First-principles data

The (110) surface plane of AuCu<sub>2</sub>Zn (Pmm2, No. 25) (thickness t = 8.7 Å) was studied in HSE12s (remark: doubtful), where its near-Fermi-level density of states (DOS, window half-width ≈ 0.2 eV) equals 0.267 states/eV per atom.

The (100) surface plane of FeZr<sub>3</sub> (Cmcm, No. 63) (thickness t = 4.9 Å) was studied in r2SCAN+rVV10, where its near-Fermi-level density of states (DOS, window half-width ≈ 0.2 eV) equals 0.824 states/eV per atom, its electron spin polarization in an energy window around E<sub>F</sub> equals -41.26 % and its largest on-site spin moment equals 2.517 μB.

Within DFT (PBEsol), Al<sub>5</sub>NbNi<sub>4</sub> (P4/mmm, No. 123) is found to have a near-Fermi-level density of states (DOS, window half-width ≈ 0.2 eV) of 0.393 states/eV per atom, a Hill shear modulus of 86.28 GPa, an E<sub>VRH</sub> of 221.2 GPa, an elastic constant C<sub>11</sub> of 259.7 GPa, an elastic constant C<sub>12</sub> of 116.0 GPa and an elastic constant C<sub>13</sub> of 137.2 GPa.

Within optB88-vdW, the (110) surface plane of AlRhRuTi (F-43m, No. 216) (thickness t = 4.3 Å) is found to have a near-Fermi-level density of states (DOS, window half-width ≈ 0.2 eV) of 0.716 states/eV per atom.

Within BEEF-vdW, Cu<sub>4</sub>IrNi (P4/mmm, No. 123) is found to have a near-Fermi-level density of states (DOS, window half-width ≈ 0.2 eV) of 0.767 states/eV per atom.

The (110) surface plane of Ag<sub>2</sub>AuIn<sub>2</sub>Pd<sub>2</sub> (C2/m, No. 12) (thickness t = 11.3 Å) was studied in DFT (PBEsol), where its near-Fermi-level density of states (DOS, window half-width ≈ 0.2 eV) equals 0.369 states/eV per atom.

Within DFT (r2SCAN), the (110) surface plane of NiPd<sub>5</sub> (P4/mmm, No. 123) (thickness t = 7.7 Å) is found to have a near-Fermi-level density of states (DOS, window half-width ≈ 0.2 eV) of 1.120 states/eV per atom, an electron spin polarization in an energy window around E<sub>F</sub> of -45.22 % and a largest on-site spin moment of 1.232 μB.

Within hybrid DFT (HSE06), the (001) surface plane of TiNiSi-type CoGeMn (thickness t = 14.0 Å) is found to have a near-Fermi-level density of states (DOS, window half-width ≈ 0.2 eV) of 0.228 states/eV per atom, an electron spin polarization in an energy window around E<sub>F</sub> of 22.22 % and a largest on-site spin moment of 3.907 μB.